First-principles data

Calculations on B on Si's site next to B on Si's site in 4H-SiC (P63mc) (4H polytype, charge -1, C1 symmetry, local vibrational mode: the 3rd highest of 5, mostly of atoms other than the defect's B and B, in a phonon gap) with DFT-r2SCAN (remark: its lab check passed, but had no case like this) yield a Δω_harm (¹¹B → ¹⁰B, both defect B atoms) of 2.5 1/cm.
Calculations on the Sc_Hf-N_O associate in ordered Hf0.5Zr0.5O2 (#7) (polar orthorhombic phase, Hf and Zr in alternate (001) planes, charge +3, at a 3-fold site of O, C1 symmetry, local vibrational mode: the highest of 2) with DFT-r2SCAN (remark: its lab check passed, but had no case like this) yield an isotopic shift in harmonic frequency on replacing the defect's ¹⁴N with ¹⁵N of -22.9 1/cm.
Calculations on B on Ga's site next to B on Ga's site in wurtzite GaN (P63mc) (charge +1, C1 symmetry, local vibrational mode: the 5th highest of 13 found about its light atoms) with DFT-r2SCAN (remark: further local modes may be missing; may lie within the host's longitudinal optical band) yield a Δω_harm (¹¹B → ¹⁰B, both defect B atoms) of 16.7 1/cm.
Calculations on the H_i-Zr_Hf associate in o-HfO2 (#29) (charge +1, C1 symmetry, local vibrational mode: the highest of 3, mainly a stretch of O-H) with DFT-r2SCAN yield a change in harmonic wavenumber upon deuteration at the defect's H site of -973.3 1/cm, a harmonic isotopic frequency ratio ω_H/ω_D (D substituted for the H atom of the defect) of 1.375 and a change in harmonic vibrational frequency on ¹⁸O labelling of one ¹⁶O lying 0.97 Å from the H of the defect of -11.1 1/cm.
Calculations on the Cl_S-C_S associate in molybdenite (MoS2) (#194) (2H polytype, at the measured lattice, charge 0, C3v symmetry, local vibrational mode: the highest of 2, 2-fold degenerate) with DFT-r2SCAN yield a ¹²C→¹³C isotope shift of the harmonic frequency for the defect's C atom of -22.4 1/cm.
With DFT-r2SCAN, we obtain for the Si_As-Ga_As associate in zinc-blende GaAs (#216) (charge -1, Cs symmetry, local vibrational mode: the 3rd highest of 3) (remark: the structure may be metastable in r2SCAN; a nearby empty level may soften the modes too much) a Δω_harm (²⁸Si→³⁰Si at defect Si) of -8.2 1/cm.